LDA gives the Ag₂Zn₈Ga (100) surface (space group C2/m) (20.1 Å thin film) a workfunction of 4.52 eV.
HSE predicts that the (001) surface of Sc6Rh5Ge (space group Immm) (13.7 Å film) has a workfunction of 3.79 eV.
SG4 predicts that the ordered Ba₁.₅Sr₁.₅Mg (010) surface (space group Immm) (8.9 Å thin film) has a workfunction of 2.47 eV.
r²SCAN predicts that the VMo₄Si₃ (101) surface (space group I4/mcm) (10.7 Å thin film) has a workfunction of 4.34 eV.
r²SCAN gives a (111) film of CoPt3 (about 11 Å thick, with Ti for the outermost Co) a workfunction of 5.34 eV.
GGA-PBEsol predicts that the NiPtBi₂ (101̄0) surface (space group P3̄m1) (11.1 Å thin film) has a workfunction of 4.18 eV.
HSE12 predicts that the TbNi₂B₂C (100) surface (space group I4/mmm) (5.2 Å thin film) has a workfunction of 3.76 eV.
GGA-PBEsol gives the Co₃PtNi₂ (112̄0) surface (space group P3m1) (6.4 Å thin film) a workfunction of 4.73 eV.
HSE predicts that the ScNi₂Sb (101̄0) surface (space group P6₃/mmc) (10.9 Å thin film) has a workfunction of 3.42 eV.
HSE predicts that the (001) surface of Sr4Au2N (space group I4/mmm) (15.7 Å film) has a workfunction of 2.58 eV.
SOGGA predicts that the La₃Pd₂Sn₄ (010) surface (space group C2/m) (9.4 Å thin film) has a workfunction of 3.58 eV.
LDA gives the MnRu₅Al₄ (110) surface (space group P4/mmm) (8.4 Å thin film) a workfunction of 4.83 eV.